TiN(111), with a full layer of O in the places of the next N, and H on one O in three, reaction O-H* + Ru(cymene)(chd) → O-Ru(chd)(cymene·H)* (Ru(cymene)(chd) = (1,3-cyclohexadiene)(p-cymene)ruthenium), 0.93 nm² cell
functional: optB88-vdW//r2SCAN+rVV10
remark: not checked against measurements
reaction energy to the adsorbed products, relative to the separated reactants: -0.49 eV

amorphous SiO2 (4.1 OH per nm²) after chemisorption of cyclopentadienylcobalt dicarbonyl as O-Co(CO)2* at O-H* sites with release of CpH, reaction Co(CO)2* + H2 → CoH(CO)2* + H* (with that H on an atom that held the fragment), 1.45 nm² cell
functional: HSE06-D3(BJ)//r2SCAN+rVV10
remark: not checked against measurements; one patch of a glass that a learned potential made; other bonds change too; the precursor's own reaction is doubtful; the slab has a lower form
reaction energy to the adsorbed products, relative to the separated reactants: 0.19 eV

a-HfO2 (6.7 OH/nm²), reaction GaCl3 → GaCl2* + Cl* at a full inhibitor layer of aniline (bound by aniline + OH* → C6H6N* + H2O; 4.2 per nm²), less one molecule per cell,, 1.19 nm² cell
functional: optB88-vdW//r2SCAN+rVV10
remark: not checked against measurements; in the adsorbed product the ligand only bridges to the surface; one patch of a glass that a learned potential made
reaction energy to the adsorbed products, relative to the separated reactants: -0.80 eV

clean W(110) surface, reaction Hf(NMe2)4 → C8H23HfN4* + H* (by C-H scission; Hf(NMe2)4 = tetrakis(dimethylamido)hafnium) at a full inhibitor layer of (3-aminopropyl)triethoxysilane (bound by APTES → SiC7H18NO2* + C2H5O*; 1.3 per nm²), less one molecule per cell,, 1.48 nm² cell
functional: rev-vdW-DF2//r2SCAN+rVV10
remark: not checked against measurements
reaction energy to the adsorbed products, relative to the separated reactants: -2.65 eV